{"compound": "β-Si3N4", "system": "germanium substitutional on silicon (Ge(Si)), net spin 1 μB at charge -1 and 0 μB at charge -2", "method": "HISS", "remark": "one charge is never the lowest (negative U); it has rearranged away from the named sites; one vibration describes it poorly; such values missed their lab check", "electron–phonon coupling strength (Huang–Rhys factor) in charge state -1, from the geometry of charge state -2": 46, "effective phonon energy ħΩ in charge state -1, along the -1/-2 configuration coordinate [meV]": 38, "electron–phonon coupling strength (Huang–Rhys factor) in charge state -2, from the geometry of charge state -1": 100, "effective phonon energy ħΩ in charge state -2, along the -1/-2 configuration coordinate [meV]": 27, "luminescence band width at 0 K for capture of a hole by the defect with charge -2 [eV]": 0.50}
{"compound": "diamond cubic Si", "system": "complex of iron at an interstitial site and hydrogen at an interstitial site (Fe(i)–H(i)), net spin 2 μB at charge +1 and 3 μB at charge 0, in a metastable form at charge 0", "method": "HSE06", "remark": "one vibration describes it poorly; such values missed their lab check", "electron–phonon coupling strength (Huang–Rhys factor) in charge state +1, from the geometry of charge state 0": 12, "effective phonon energy ħΩ in charge state +1, along the +1/0 configuration coordinate [meV]": 44, "effective phonon energy ħΩ in charge state 0, along the +1/0 configuration coordinate [meV]": 29, "luminescence band width at 0 K for capture of a hole by the defect with charge 0 [eV]": 0.14}
{"compound": "wurtzite GaN", "space_group": "P6_3mc, No. 186", "system": "complex of a nitrogen vacancy defect and hydrogen at an interstitial site (Vac(N)–H(i)), net spin 0 μB at charge +2 and 1 μB at charge +1", "method": "HISS", "remark": "one charge is never the lowest (negative U); one vibration describes it poorly; from an extrapolated curve; such values missed their lab check", "electron–phonon coupling strength (Huang–Rhys factor) in charge state +1, from the geometry of charge state +2": 23}
{"compound": "monoclinic HfO2", "space_group": "P2_1/c, No. 14", "system": "nitrogen at an interstitial site (N(i)), net spin 0 μB at charge +1 and 1 μB at charge 0, in a metastable form at charge +1", "method": "r2SCAN", "remark": "a lower electronic state was found; one vibration describes it poorly; from an extrapolated curve; such values missed their lab check", "electron–phonon coupling strength (Huang–Rhys factor) in charge state 0, from the geometry of charge state +1": 140}
{"compound": "α-quartz SiO2", "space_group": "P3221", "system": "interstitial Li, net spin 1 μB at charge 0 and 0 μB at charge -1", "method": "r2SCAN", "remark": "one charge is never the lowest (negative U); one vibration describes it poorly; from an extrapolated curve; such values missed their lab check", "electron–phonon coupling strength (Huang–Rhys factor) in charge state -1, from the geometry of charge state 0": 82}
{"compound": "β-Ga2O3", "system": "oxygen vacancy defect (Vac(O)), on the O site with 3 Ga neighbours at a mean 1.91 Å, net spin 0 μB at charge +2 and 1 μB at charge +1, in a metastable form at charge +2", "method": "HISS", "remark": "one charge is never the lowest (negative U); one vibration describes it poorly; such values missed their lab check", "electron–phonon coupling strength (Huang–Rhys factor) in charge state +2, from the geometry of charge state +1": 110, "effective phonon energy ħΩ in charge state +2, along the +2/+1 configuration coordinate [meV]": 16, "effective phonon energy ħΩ in charge state +1, along the +2/+1 configuration coordinate [meV]": 24}
{"compound": "HfSiO4", "space_group": "I4_1/amd, No. 141", "system": "phosphorus substitutional on silicon (P(Si)), net spin 1 μB at charge -4 and 0 μB at charge -5", "method": "HISS", "remark": "it has rearranged away from the named sites; one charge is never the lowest (negative U); an unsure charge correction; one vibration describes it poorly; such values missed their lab check", "electron–phonon coupling strength (Huang–Rhys factor) in charge state -4, from the geometry of charge state -5": 35, "effective phonon energy ħΩ in charge state -4, along the -4/-5 configuration coordinate [meV]": 56, "electron–phonon coupling strength (Huang–Rhys factor) in charge state -5, from the geometry of charge state -4": 60, "effective phonon energy ħΩ in charge state -5, along the -4/-5 configuration coordinate [meV]": 30, "luminescence band width at 0 K for capture of a hole by the defect with charge -5 [eV]": 0.50}
{"compound": "InGaZnO4", "space_group": "P2/m, No. 10", "system": "complex of hydrogen at an interstitial site and a native oxygen interstitial (H(i)–O(i)), with its cations ordered, net spin 1 μB at charge +2 and 0 μB at charge +1, in a metastable form at charge +1", "method": "HISS", "remark": "the pair isn't bound at some charges; one vibration describes it poorly; such values missed their lab check", "electron–phonon coupling strength (Huang–Rhys factor) in charge state +2, from the geometry of charge state +1": 34, "effective phonon energy ħΩ in charge state +2, along the +2/+1 configuration coordinate [meV]": 41, "electron–phonon coupling strength (Huang–Rhys factor) in charge state +1, from the geometry of charge state +2": 39, "effective phonon energy ħΩ in charge state +1, along the +2/+1 configuration coordinate [meV]": 42, "free-to-bound emission linewidth at 0 K (electron capture in charge state +2) [eV]": 0.47}
{"compound": "α-Al2O3", "space_group": "R-3c", "system": "S on O's site, net spin 1 μB at charge +3 and 0 μB at charge +2, in a metastable form at charge +2", "method": "HSE06", "remark": "it has rearranged away from the named sites; one charge is never the lowest (negative U); one vibration describes it poorly; such values missed their lab check", "electron–phonon coupling strength (Huang–Rhys factor) in charge state +3, from the geometry of charge state +2": 55, "effective phonon energy ħΩ in charge state +3, along the +3/+2 configuration coordinate [meV]": 28, "electron–phonon coupling strength (Huang–Rhys factor) in charge state +2, from the geometry of charge state +3": 76, "effective phonon energy ħΩ in charge state +2, along the +3/+2 configuration coordinate [meV]": 34, "free-to-bound emission linewidth at 0 K (electron capture in charge state +3) [eV]": 0.65}
{"compound": "4H-SiC", "space_group": "P6_3mc, No. 186", "system": "silver at an interstitial site (Ag(i)), net spin 0 μB at charge +1 and 1 μB at charge 0", "method": "DD-r2SCAN", "remark": "one charge is never the lowest (negative U); one vibration describes it poorly; such values missed their lab check", "electron–phonon coupling strength (Huang–Rhys factor) in charge state +1, from the geometry of charge state 0": 32, "effective phonon energy ħΩ in charge state +1, along the +1/0 configuration coordinate [meV]": 27, "effective phonon energy ħΩ in charge state 0, along the +1/0 configuration coordinate [meV]": 22, "luminescence band width at 0 K for capture of a hole by the defect with charge 0 [eV]": 0.29}
{"compound": "wurtzite AlN", "space_group": "P6_3mc, No. 186", "system": "silicon substitutional on nitrogen (Si(N)), net spin 1 μB at charge +4 and 2 μB at charge +3", "method": "HISS", "remark": "it has rearranged away from the named sites; one charge is never the lowest (negative U); an unsure charge correction; one vibration describes it poorly; such values missed their lab check", "electron–phonon coupling strength (Huang–Rhys factor) in charge state +4, from the geometry of charge state +3": 29, "effective phonon energy ħΩ in charge state +4, along the +4/+3 configuration coordinate [meV]": 46, "electron–phonon coupling strength (Huang–Rhys factor) in charge state +3, from the geometry of charge state +4": 56, "effective phonon energy ħΩ in charge state +3, along the +4/+3 configuration coordinate [meV]": 36, "free-to-bound emission linewidth at 0 K (electron capture in charge state +4) [eV]": 0.47}
{"compound": "zinc blende InP", "system": "phosphorus vacancy defect (Vac(P)), net spin 0 μB at charge +1 and 1 μB at charge 0", "method": "r2SCAN", "remark": "one charge is never the lowest (negative U); one vibration describes it poorly; such values missed their lab check", "electron–phonon coupling strength (Huang–Rhys factor) in charge state +1, from the geometry of charge state 0": 65, "effective phonon energy ħΩ in charge state +1, along the +1/0 configuration coordinate [meV]": 7, "electron–phonon coupling strength (Huang–Rhys factor) in charge state 0, from the geometry of charge state +1": 64, "effective phonon energy ħΩ in charge state 0, along the +1/0 configuration coordinate [meV]": 7, "luminescence band width at 0 K for capture of a hole by the defect with charge 0 [eV]": 0.12}